Computed values

formula	symmetry	experimental value	method	remark	result
Os1 Si3 Sr1	I4mm, No. 107	-	DFT (r2SCAN)	-	volume 18.4 Å³ per atom
RbNa2Au3Bi2	P-3m1	-	HSE06 with spin-orbit coupling	-	band gap by HSE06 with spin-orbit coupling 0.12 eV; topological band gap by HSE06 0.12 eV
In4 Mg1 Pt4	R-3m, No. 166	-	DFT (r2SCAN)	-	width of the hyperbolic range of photon energy 0.00 eV; chroma C* 16; lightness L* 82; redness a* 3; yellowness b* 15; least plasma energy over polarisations 4.57 eV
F2 Li1 N1 Sr2	Immm, No. 71	-	hybrid DFT (HSE06)	-	calculated least direct gap 2.21 eV
Cu1 S5 Ta1 Zr1	Cmc21, No. 36	-	r²SCAN+rVV10	-	mean electron effective mass 0.58 electron masses
Li1 N3 Ti1	R-3m, No. 166	-	r²SCAN+D4	-	calculated band gap 1.56 eV
CuZn2GaS4	I-4	-	DFT (r2SCAN)	-	energy above competing phases 5 meV/atom
As1 Ga1 In2 Te3	Pmm2, No. 25	-	hybrid DFT (HSE06)	-	volume 32.6 Å³ per atom
K1 N6 Na1	I422, No. 97	-	DFT (r2SCAN)	-	formation energy -0.13 eV per atom
platinum monoboride	P4/nmm, No. 129	PtB (hexagonal, P63/mmc): density 17.25 g/cm³ (theoretical density from lattice)	DFT (r2SCAN)	-	density 14.64 g/cm³; energy above competing phases 73 meV/atom; cohesive energy 6.08 eV/atom; states at Fermi level 0.41 per eV per atom
PbSnS2	Pmc21	-	r²SCAN+rVV10	without LO-TO splitting	highest zone-center phonon frequency 296 cm⁻¹
Li1 Mg2 N4 Tc1	Pc, No. 7	-	DFT (r2SCAN)	-	volume 12.4 Å³ per atom
Fe1 In1 Li2 O4	Amm2, No. 38	-	DFT (r2SCAN)	-	net magnetic moment 0.00 μB per atom
Li3 Nb1 S4	I-42m, No. 121	-	DFT (r2SCAN)	-	electronic permittivity by r2SCAN 4.26
Mg2GeO4	Fd-3m	Mg2GeO4 (spinel, Fd-3m): optical gap 5.1 eV (film, spectroscopic ellipsometry)	hybrid DFT (HSE06)	-	calculated band gap 5.25 eV
K2ThSb2	P-3m1	-	r²SCAN+rVV10	without LO-TO splitting	highest zone-center phonon frequency 147 cm⁻¹
Ca2 H4 Ru1	I4/mmm, No. 139	-	DFT (r2SCAN)	-	highest vibration at Γ, without the longitudinal shift 1767 cm⁻¹; lowest optical vibration 168 cm⁻¹; frequency of H in step with its own copies 1131 cm⁻¹
Br1 Cl2 Rb1 Sc1	Cmcm, No. 63	-	r²SCAN+rVV10	-	density 3.37 g/cm³; energy above competing phases 9 meV/atom; cohesive energy 4.00 eV/atom; states at Fermi level 0.35 per eV per atom
La3 Yb1	Pm-3m, No. 221	-	PBEsol with the coupling to phonons	-	Sommerfeld coefficient γ 27.44 mJ/(mol K²)
RbInSe2	I-42d	-	hybrid DFT (HSE06)	-	calculated least direct gap 2.17 eV
TiOF	P4/mmm	-	constrained RPA (on PBEsol's bands without spin)	-	repulsion U in the frontier d bands by constrained RPA 5.2 eV; Hund's coupling J in the frontier d bands by constrained RPA 0.44 eV; ratio U/W of the frontier d bands by constrained RPA 0.69; ratio of the cost of moving an electron between two ions to its orbitals' spread by hopping 1.11
Bi2 Fe1 Hf6	P-62m, No. 189	-	DFT (r2SCAN)	-	volume 21.4 Å³ per atom
niobium(V) oxide	C2, No. 5	-	DFT (r2SCAN)	-	electronic permittivity 4.83; lowest optical vibration 65 cm⁻¹; highest vibration at Γ, with the longitudinal shift 1007 cm⁻¹; largest principal refractive index 2.27; largest principal Born charge of Nb 9.40 e
As4 Ga5 Si11	Pm, No. 6	-	DFT (r2SCAN)	-	density 3.73 g/cm³; energy above competing phases 47 meV/atom; cohesive energy 3.99 eV/atom; states at Fermi level 0.12 per eV per atom
Ni1 Sb1 Sr1	P-6m2, No. 187	-	r²SCAN+rVV10	-	formation energy -0.72 eV per atom
Li3Y2Co9O18	C2/m	-	DFT (r2SCAN)	-	volume 9.7 Å³ per atom
cesium tin fluoride	Pnma, No. 62	-	DFT (r2SCAN)	-	highest vibration at Γ, without the longitudinal shift 485 cm⁻¹; strongest Raman line between 120 and 400 cm⁻¹ 128 cm⁻¹; scattering efficiency of the strongest Raman line between 120 and 400 cm⁻¹ 24.9 10⁻⁹ per cm and steradian; scattering efficiency of all the Raman lines between 120 and 400 cm⁻¹, longitudinal ones aside 50.7 10⁻⁹ per cm and steradian; share of the strongest Raman line between 120 and 400 cm⁻¹ in the spectrum's area 11 %
Ba2 Cd1 Rh3	R-3m, No. 166	-	DFT (r2SCAN)	-	net magnetic moment 0.00 μB per atom
LuBO3	Cmcm	-	r²SCAN, of the electrons alone, at long wavelengths	-	refractive index 1.793; birefringence 0.064
Be1 Br1 I1	Pmm2, No. 25	-	r²SCAN+rVV10	-	density 4.30 g/cm³; energy above competing phases 56 meV/atom; cohesive energy 3.10 eV/atom
O12 P2 Si1 Sn5	P21, No. 4	-	r²SCAN+rVV10	-	volume 15.0 Å³ per atom
InSbCl6	R3	-	r²SCAN+rVV10	-	density 3.35 g/cm³; energy above competing phases 47 meV/atom; cohesive energy 2.90 eV/atom